compound	case	functional	remark	result
Rb–Os pair (neutral atoms, isolated)	lowest electronic state found, head-on collision, by centre-of-mass energy	scalar-relativistic Hartree-Fock	not checked against measurements; lacks spin-orbit coupling, which matters here	distance of closest approach at 3 eV 2.200 angstrom; distance of closest approach at 10 eV 1.796 angstrom; distance of closest approach at 30 eV 1.492 angstrom; distance of closest approach at 100 eV 1.194 angstrom
Sc–As pair (neutral atoms, isolated)	lowest electronic state found, head-on collision, by centre-of-mass energy	scalar-relativistic LDA	not checked against measurements	distance of closest approach at 1 eV 1.721 angstrom; distance of closest approach at 3 eV 1.656 angstrom; distance of closest approach at 10 eV 1.497 angstrom; distance of closest approach at 30 eV 1.280 angstrom; distance of closest approach at 100 eV 1.015 angstrom; distance of closest approach at 300 eV 0.765 angstrom
Pd–Hf pair (neutral atoms, isolated)	lowest electronic state found, head-on collision, by centre-of-mass energy	scalar-relativistic r2SCAN	not checked against measurements; lacks spin-orbit coupling, which matters here	distance of closest approach at 1 eV 1.770 angstrom; distance of closest approach at 3 eV 1.709 angstrom; distance of closest approach at 10 eV 1.577 angstrom; distance of closest approach at 30 eV 1.398 angstrom; distance of closest approach at 100 eV 1.162 angstrom
neutral Co atom interacting with a second neutral Co atom in vacuum	lowest electronic state found, head-on collision, by centre-of-mass energy	scalar-relativistic LDA	not checked against measurements	distance of closest approach at 1 eV 1.450 angstrom; distance of closest approach at 3 eV 1.397 angstrom; distance of closest approach at 10 eV 1.274 angstrom; distance of closest approach at 30 eV 1.116 angstrom; distance of closest approach at 100 eV 0.908 angstrom; distance of closest approach at 300 eV 0.710 angstrom
O–Hf pair (neutral atoms, isolated)	lowest electronic state found, head-on collision, by centre-of-mass energy	scalar-relativistic ωB97M-V	not checked against measurements	distance of closest approach at 300 eV 0.672 angstrom; distance of closest approach at 1000 eV 0.4735 angstrom; distance of closest approach at 3000 eV 0.322 angstrom
P–Bi pair (neutral atoms, isolated)	lowest electronic state found, head-on collision, by centre-of-mass energy	scalar-relativistic LDA	not checked against measurements; lacks spin-orbit coupling, which matters here	distance of closest approach at 1 eV 1.769 angstrom; distance of closest approach at 3 eV 1.712 angstrom; distance of closest approach at 10 eV 1.579 angstrom; distance of closest approach at 30 eV 1.377 angstrom; distance of closest approach at 100 eV 1.096 angstrom
V–Ni pair (neutral atoms, isolated)	lowest electronic state found, head-on collision, by centre-of-mass energy	scalar-relativistic CCSD(T)	not checked against measurements	distance of closest approach at 3000 eV 0.3544 angstrom
an isolated pair of neutral Hf and Bi atoms	lowest electronic state found, head-on collision, by centre-of-mass energy	scalar-relativistic LDA	not checked against measurements	distance of closest approach at 300 eV 1.029 angstrom; distance of closest approach at 1000 eV 0.782 angstrom; distance of closest approach at 3000 eV 0.590 angstrom
Kr–Pd pair (neutral atoms, isolated)	lowest electronic state found, head-on collision, by centre-of-mass energy	scalar-relativistic PBE0	not checked against measurements	distance of closest approach at 1000 eV 0.658 angstrom; distance of closest approach at 3000 eV 0.4681 angstrom
Ru–Rh pair (neutral atoms, isolated)	lowest electronic state found, head-on collision, by centre-of-mass energy	scalar-relativistic PBE0	not checked against measurements	distance of closest approach at 1000 eV 0.689 angstrom; distance of closest approach at 3000 eV 0.4907 angstrom
Al–Tc pair (neutral atoms, isolated)	lowest electronic state found, head-on collision, by centre-of-mass energy	scalar-relativistic CCSD(T)	not checked against measurements	distance of closest approach at 1 eV 1.822 angstrom; distance of closest approach at 3 eV 1.705 angstrom; distance of closest approach at 30 eV 1.267 angstrom; distance of closest approach at 100 eV 0.997 angstrom; distance of closest approach at 300 eV 0.747 angstrom; distance of closest approach at 1000 eV 0.513 angstrom
O–Pb pair (neutral atoms, isolated)	lowest electronic state found, head-on collision, by centre-of-mass energy	scalar-relativistic Hartree-Fock	not checked against measurements; lacks spin-orbit coupling, which matters here	distance of closest approach at 1 eV 1.620 angstrom; distance of closest approach at 3 eV 1.538 angstrom; distance of closest approach at 10 eV 1.394 angstrom; distance of closest approach at 30 eV 1.210 angstrom; distance of closest approach at 100 eV 0.958 angstrom
B–In pair (neutral atoms, isolated)	lowest electronic state found, head-on collision, by centre-of-mass energy	scalar-relativistic r2SCAN	not checked against measurements	distance of closest approach at 1 eV 1.652 angstrom; distance of closest approach at 3 eV 1.547 angstrom; distance of closest approach at 10 eV 1.342 angstrom; distance of closest approach at 30 eV 1.092 angstrom; distance of closest approach at 100 eV 0.820 angstrom; distance of closest approach at 300 eV 0.608 angstrom
an isolated pair of neutral Al and S atoms	lowest electronic state found, head-on collision, by centre-of-mass energy	scalar-relativistic MP2	not checked against measurements	distance of closest approach at 1000 eV 0.4035 angstrom; distance of closest approach at 3000 eV 0.2437 angstrom
Li–Ta pair (neutral atoms, isolated)	lowest electronic state found, head-on collision, by centre-of-mass energy	scalar-relativistic LDA	not checked against measurements; lacks spin-orbit coupling, which matters here	distance of closest approach at 1 eV 1.704 angstrom; distance of closest approach at 3 eV 1.475 angstrom; distance of closest approach at 10 eV 1.212 angstrom; distance of closest approach at 30 eV 0.985 angstrom; distance of closest approach at 100 eV 0.735 angstrom
Te–Re pair (neutral atoms, isolated)	lowest electronic state found, head-on collision, by centre-of-mass energy	scalar-relativistic ωB97M-V	not checked against measurements; lacks spin-orbit coupling, which matters here	distance of closest approach at 1 eV 2.019 angstrom; distance of closest approach at 3 eV 1.930 angstrom; distance of closest approach at 10 eV 1.764 angstrom; distance of closest approach at 30 eV 1.548 angstrom; distance of closest approach at 100 eV 1.266 angstrom; distance of closest approach at 300 eV 1.006 angstrom
an isolated pair of neutral Cl and Ti atoms	lowest electronic state found, head-on collision, by centre-of-mass energy	scalar-relativistic PBE0	not checked against measurements	distance of closest approach at 1 eV 1.633 angstrom; distance of closest approach at 3 eV 1.568 angstrom; distance of closest approach at 10 eV 1.422 angstrom; distance of closest approach at 30 eV 1.211 angstrom; distance of closest approach at 100 eV 0.931 angstrom; distance of closest approach at 300 eV 0.707 angstrom
Ni–Xe pair (neutral atoms, isolated)	lowest electronic state found, head-on collision, by centre-of-mass energy	scalar-relativistic ωB97M-V	not checked against measurements	distance of closest approach at 1 eV 2.160 angstrom; distance of closest approach at 3 eV 1.867 angstrom; distance of closest approach at 10 eV 1.609 angstrom; distance of closest approach at 30 eV 1.364 angstrom; distance of closest approach at 100 eV 1.097 angstrom; distance of closest approach at 300 eV 0.871 angstrom
K–In pair (neutral atoms, isolated)	lowest electronic state found, head-on collision, by centre-of-mass energy	scalar-relativistic Hartree-Fock	not checked against measurements	distance of closest approach at 1 eV 2.588 angstrom; distance of closest approach at 3 eV 2.212 angstrom; distance of closest approach at 10 eV 1.799 angstrom; distance of closest approach at 30 eV 1.457 angstrom; distance of closest approach at 100 eV 1.111 angstrom; distance of closest approach at 300 eV 0.834 angstrom
Zn–Ir pair (neutral atoms, isolated)	lowest electronic state found, head-on collision, by centre-of-mass energy	scalar-relativistic LDA	not checked against measurements; lacks spin-orbit coupling, which matters here	distance of closest approach at 1 eV 1.816 angstrom; distance of closest approach at 3 eV 1.729 angstrom; distance of closest approach at 10 eV 1.565 angstrom; distance of closest approach at 30 eV 1.355 angstrom; distance of closest approach at 100 eV 1.103 angstrom
Ar–In pair (neutral atoms, isolated)	lowest electronic state found, head-on collision, by centre-of-mass energy	scalar-relativistic ωB97M-V	not checked against measurements	distance of closest approach at 1 eV 2.402 angstrom; distance of closest approach at 3 eV 2.077 angstrom; distance of closest approach at 10 eV 1.727 angstrom; distance of closest approach at 30 eV 1.422 angstrom; distance of closest approach at 100 eV 1.091 angstrom; distance of closest approach at 300 eV 0.825 angstrom
H–Ag pair (neutral atoms, isolated)	lowest electronic state found, head-on collision, by centre-of-mass energy	scalar-relativistic ωB97M-V	not checked against measurements	distance of closest approach at 1000 eV 0.1944 angstrom; distance of closest approach at 3000 eV 0.1044 angstrom
an isolated pair of neutral N and Te atoms	lowest electronic state found, head-on collision, by centre-of-mass energy	scalar-relativistic Hartree-Fock	not checked against measurements	distance of closest approach at 1000 eV 0.4567 angstrom; distance of closest approach at 3000 eV 0.2911 angstrom
an isolated pair of neutral Kr and La atoms	lowest electronic state found, head-on collision, by centre-of-mass energy	scalar-relativistic PBE0	not checked against measurements	distance of closest approach at 1 eV 2.571 angstrom; distance of closest approach at 3 eV 2.281 angstrom; distance of closest approach at 10 eV 1.931 angstrom; distance of closest approach at 30 eV 1.609 angstrom; distance of closest approach at 100 eV 1.261 angstrom; distance of closest approach at 300 eV 0.958 angstrom